First-principles data

| compound | space group | system | functional | remark | result |
|---|---|---|---|---|---|
| tetragonal SrTiO3 | I4/mcm | Tc on Ti's site, charge +2, spin 1/2, about C1 symmetry, nucleus: O with 1 Tc at 1.87 Å, 1 Ti at 2.13 Å and 2 Sr at 2.73 to 2.75 Å, 1.87 Å from the atom with the most spin | PBEsol on HSE06 geometries | some of the distortion may be the host's own | isotropic ¹⁷O hyperfine constant A_iso -1.71 MHz; ¹⁷O anisotropic hfi parameter (A∥ − a)/2 -15.6 MHz; atomic spin population (Voronoi partitioning) 0.103 electrons |
| sapphire (Al₂O₃) | - | carbon-gallium pair (C_O–Ga_Al), charge +3, spin 1/2, about C1 symmetry, nucleus: O with 1 C at 1.42 Å and 3 Al at 1.95 to 2.08 Å, 1.42 Å from the atom with the most spin | PBEsol on HSE06 geometries | - | isotropic ¹⁷O hyperfine constant A_iso -3.67 MHz; ¹⁷O anisotropic hfi parameter (A∥ − a)/2 -13.5 MHz; ¹⁷O NQCC -7.29 MHz; atomic spin population (Voronoi partitioning) 0.075 electrons |
| monoclinic HfO₂ | #14 | calcium-sulfur pair (Ca_Hf–S_O), charge -1, spin 1/2, on the O site with 3 Hf at a mean 2.08 Å, about C1 symmetry, nucleus: O with 2 Hf at 1.97 to 2.03 Å and 1 Ca at 2.22 Å, 3.11 Å from the atom with the most spin | PBEsol on HSE06 geometries | this charge is never the stable one | isotropic ¹⁷O hyperfine constant A_iso -4.81 MHz; ¹⁷O anisotropic hfi parameter (A∥ − a)/2 -3.08 MHz; ¹⁷O NQCC -0.99 MHz; atomic spin population (Voronoi partitioning) 0.022 electrons |
| monoclinic ZrO₂ | - | substitutional sulfur on the oxygen site (S_O), charge +3, spin 1/2, on the O site with 3 Zr at a mean 2.09 Å, about C1 symmetry, nucleus: O with 4 Zr at 2.12 to 2.31 Å, 2.89 Å from the atom with the most spin | r2SCAN on HSE06 geometries | this charge is never the stable one; in a test radical the isotropic part was over 25% off the all-electron value | isotropic ¹⁷O hyperfine constant A_iso -6.91 MHz; ¹⁷O anisotropic hfi parameter (A∥ − a)/2 -4.04 MHz |